Simulation summary

Q: What does r2SCAN+rVV10 give for Fr2Mn2BrCl5 (Amm2) (uniaxial strain ∥ [100]: +2.4%, transverse dimensions constant) (remark: not the ground state)?
A: The magnetic moment is 1.00 μB/atom.

Q: What does LDA give for MoPt2Ni (P4/mmm)?
A: The magnetic moment is 0.00 μB/atom.

Task: estimate the HISS result for TiTaMg2 (P4/mmm).
Answer: magnetic moment 0.30 μB/atom

Q: What does LDA give for MoVS2Se2 (P3m1) (at 3 GPa)?
A: The magnetic moment is 0.05 μB/atom.

Q: What does PBEsol give for MgGdSc2Pt2 (C2/m)?
A: The magnetic moment is 1.21 μB/atom.

Task: estimate the r2SCAN+SOC result for FePtNi2 (P4/mmm).
Answer: magnetic moment 1.30 μB/atom

Q: What does PBEsol give for Er3InC (Pm-3m) (lattice fixed to that of Er3InO)?
A: The magnetic moment is 1.73 μB/atom.

Q: What does r2SCANh give for V3GaO8 (Cm) (-3.6% uniaxial strain along [010], other dimensions held)?
A: The magnetic moment is 0.17 μB/atom.

Task: estimate the PBEsol result for Ba3FeBi2O9 (P-3m1) (at 1.5 GPa).
Answer: magnetic moment 0.23 μB/atom

Task: estimate the rVV10 result for MoGaOBr4 (C2) (lattice fixed to that of MoGaOCl4).
Answer: magnetic moment 0.14 μB/atom

Task: estimate the r2SCAN+rVV10 result for Ba2MnTeO6 (Fm-3m) (+1.5% biaxial strain in the (001) plane, other dimensions held) (remark: not the ground state).
Answer: magnetic moment 0.50 μB/atom

Q: What does r2SCAN give for SrCoF6 (R-3m) (uniaxial strain ∥ [1-100]: +2.25%, transverse dimensions constant)?
A: The magnetic moment is 0.62 μB/atom.